Relaxed structures from a DFT study of the aqueous cleavage of the Si-Si bond of SiF3-SiH2BH3⁻ (a cluster model of boron-doped silicon) by water; 3 further explicit waters

They can include metastable forms and fragments. Learned potentials proposed many of the starting structures.

The reactants' complex (1 B, 3 F, 13 H, 4 O and 2 Si atoms, charge -1, singlet), relaxed in B3LYP-D4 in a continuum of water:
23
pbc="F F F"
B 1.152 -2.687 -0.117
Si -0.041 -2.645 1.502
Si -1.339 -0.71 1.599
F -2.357 -0.539 0.344
F -2.323 -0.53 2.87
F -0.516 0.68 1.585
O 1.816 2.282 -0.12
O 1.034 0.222 -1.719
O -0.632 3.474 -0.488
O -1.543 1.253 -1.852
H 1.725 -3.776 -0.147
H 0.445 -2.537 -1.115
H 1.965 -1.769 -0.009
H 0.583 -2.612 2.864
H -1.129 -3.67 1.625
H 1.62 1.497 -0.695
H 2.551 2.74 -0.556
H 0.083 0.476 -1.802
H 1.044 -0.651 -1.28
H 0.274 3.124 -0.294
H -1.046 3.595 0.38
H -2.056 0.714 -1.229
H -1.309 2.069 -1.345

The products' complex (1 B, 3 F, 13 H, 4 O and 2 Si atoms, charge -1, singlet), relaxed in B3LYP-D4 in a continuum of water:
23
pbc="F F F"
B -1.425 -1.919 1.056
Si -1.102 -0.749 2.661
Si 1.296 2.135 -0.627
F 0.235 2.786 0.537
F 2.259 3.45 -0.455
F 2.37 1.499 -1.763
O 1.02 -1.467 -0.827
O 0.089 2.117 -1.793
O 1.566 0.771 0.33
O -0.135 -0.433 -2.836
H -2.382 -2.667 1.27
H -0.422 -2.629 0.873
H -1.645 -1.21 0.072
H 0.06 0.207 2.556
H -0.803 -1.467 3.948
H -0.14 0.519 -2.564
H -2.235 0.165 3.032
H -0.766 2.449 -1.482
H 0.324 -1.871 -0.228
H 1.062 0.747 1.164
H 1.323 -0.613 -0.346
H -1.069 -0.69 -2.899
H 0.52 -1.129 -1.679

The products' complex (1 B, 3 F, 13 H, 4 O and 2 Si atoms, charge -1, singlet), relaxed in B3LYP-D4 in a continuum of water:
23
pbc="F F F"
B -1.283 -0.579 0.943
Si -2.544 -1.66 2.076
Si 2.179 -0.097 -2.008
F 1.683 0.795 -3.279
F 3.613 0.224 -1.304
F 2.881 -1.217 -3.024
O -1.012 1.802 -1.27
O 1.171 -1.205 -1.342
O 1.542 0.943 1.61
O 1.524 1.308 -0.971
H -1.186 0.556 1.417
H -0.18 -1.132 0.944
H -1.727 -0.526 -0.208
H -2.138 -1.811 3.516
H -2.754 -3.08 1.628
H -1.327 1.635 -2.173
H -3.943 -1.118 2.169
H 0.559 -0.95 -0.623
H 1.614 1.218 0.033
H -1.337 1.038 -0.742
H 0.649 0.535 1.629
H 1.458 1.763 2.121
H 0.556 1.558 -1.143

An intermediate (1 B, 3 F, 13 H, 4 O and 2 Si atoms, charge -1, singlet), relaxed in B3LYP-D4 in a continuum of water:
23
pbc="F F F"
B -1.85 0.397 -1.046
Si -0.315 -0.267 -2.192
Si 1.483 -1.197 -1.004
F 2.206 0.399 -0.735
F 0.899 -2.829 -1.153
F 2.912 -1.662 -1.701
O -1.896 0.066 2.178
O 0.64 0.429 2.275
O 1.116 2.388 0.676
O 1.504 -1.385 0.698
H -1.444 1.298 -0.306
H -2.278 -0.552 -0.371
H -2.76 0.822 -1.767
H -0.718 -1.309 -3.201
H 0.293 0.807 -3.057
H -2.041 0.025 1.203
H -2.165 -0.803 2.514
H 0.796 1.285 1.732
H -0.377 0.278 2.293
H 1.536 1.767 0.036
H 0.263 2.616 0.27
H 1.178 -2.253 0.98
H 1.02 -0.321 1.677

An intermediate (1 B, 3 F, 13 H, 4 O and 2 Si atoms, charge -1, singlet), relaxed in B3LYP-D4 in a continuum of water:
23
pbc="F F F"
B -1.963 -0.925 1.219
Si -1.797 0.435 -0.916
Si 0.214 1.374 -1.856
F 0.551 2.121 -0.416
F 1.587 2.096 -2.533
F -0.732 2.215 -2.933
O 0.636 0.809 2.964
O 1.322 -2.011 -0.183
O 0.791 -0.166 -2.209
O 2.661 -0.111 1.298
H -1.276 -1.921 1.365
H -3.088 -1.142 0.822
H -1.888 -0.092 2.101
H -2.549 -0.544 -1.74
H -2.768 1.378 -0.307
H -0.182 0.432 2.599
H -1.169 -0.416 0.262
H 2.213 -0.811 0.762
H 0.494 -2.173 0.298
H 1.063 -1.427 -0.931
H 1.64 -0.19 -2.683
H 2.893 0.578 0.657
H 1.347 0.491 2.36

An intermediate (1 B, 3 F, 13 H, 4 O and 2 Si atoms, charge -1, singlet), relaxed in B3LYP-D4 in a continuum of water:
23
pbc="F F F"
B 0.163 -0.316 2.731
Si 0.576 -1.324 1.024
Si 2.26 -0.296 -0.235
F 3.579 -1.02 0.529
F 2.776 1.212 0.151
F 2.772 -0.755 -1.723
O 0.888 0.769 -1.348
O -0.822 -0.596 -2.89
O -2.811 0.421 -1.302
O -1.004 1.865 0.255
H 1.203 -0.238 3.391
H -0.245 0.831 2.503
H -0.701 -0.94 3.356
H -0.565 -1.535 0.074
H 1.108 -2.71 1.247
H 0.244 1.281 -0.794
H 0.319 0.213 -1.955
H -1.611 -0.325 -2.354
H -0.743 -1.553 -2.755
H -3.252 -0.241 -0.746
H -2.247 0.938 -0.682
H -1.098 2.822 0.383
H -0.786 1.497 1.14
